compound, symmetry, case, functional, remark, result
cubic cobalt monoaluminide (CoAl), Pm-3m, [110] compression with full transverse and shear relaxation, r²SCAN, "run without spin, though a magnetic state lies lower at the highest stress", interatomic distance of the Co-Co neighbours stretched most by the load at 10% strain in compression 3.017 Å; interatomic distance of the Co-Co neighbours stretched most by the load at 12% strain in compression 3.097 Å; interatomic distance of the Co-Co neighbours stretched most by the load at 13% strain in compression 3.143 Å; interatomic distance of the Co-Co neighbours stretched most by the load at 14% strain in compression 3.190 Å
hexagonal cobalt metal (Co), P63/mmc, "under equibiaxial tensile strain in the (0001) plane, relaxed along the normal", GGA-PBEsol, -, d(Co–Co) of the most stretched bond at a biaxial strain of 0% 2.457 Å; d(Co–Co) of the most stretched bond at a biaxial strain of 0.8% 2.477 Å; d(Co–Co) of the most stretched bond at a biaxial strain of 2% 2.506 Å; d(Co–Co) of the most stretched bond at a biaxial strain of 4% 2.556 Å; d(Co–Co) of the most stretched bond at a biaxial strain of 6% 2.605 Å; d(Co–Co) of the most stretched bond at a biaxial strain of 8% 2.654 Å